First-principles data

Zr4HfGa [#123] by DFT (r2SCAN) => calculated band gap E_g 0.0 eV
chalcopyrite MgSnP2 by HISS => calculated band gap E_g 2.6 eV
RuPdAs [F-43m] by optB88-vdW => V/N 17 A^3/atom
CdLaZnIn2 [#107] by SevenNet-0 (machine-learned potential) => Voigt–Reuss–Hill shear modulus 13.09 GPa, isotropic Young's modulus in the Voigt–Reuss–Hill (VRH) scheme 36.43 GPa, second-order elastic constant C11 69.16 GPa, second-order elastic constant C12 44.09 GPa, second-order elastic constant C13 49.56 GPa, second-order elastic constant C33 84.25 GPa
PtNiSi [#131] by r2SCAN+rVV10 => E_f -0.6 eV per atom
HfTiZnIn [#99], -1.2% biaxial strain in the (001) plane by DFT-PBEsol => V/N 18 A^3/atom
Al4NPAs2 [P-42m], -2% biaxial strain in the (001) plane by GFN1-xTB (tight binding) => E(ε) − E(0) 4.987 meV atom⁻¹, avg. in-plane stress (+ = tension) -2.160 GPa
SrCaAg2 [Amm2] by hybrid DFT (HSE06) => density of states within about 0.2 eV of the Fermi energy 0.513 states/eV per atom, average Fermi velocity 5.529 10⁵ m/s
Mg2ScZn [#99] by DFT-PBEsol (remark: without LO-TO splitting) => highest Γ-point phonon frequency 239 cm-1
Cs2AlCl5 [#123] by DSH => calculated E_g^dir 7.684 eV
NbAl2 [#191] by HISS+SOC => density of states within about 0.4 eV of the Fermi energy 0.535 states/eV per atom
Ga4PAsSb2 [#25] by hybrid DFT (HSE06) => min. optical phonon freq. at Γ (imag. as negative) 53.76 cm-1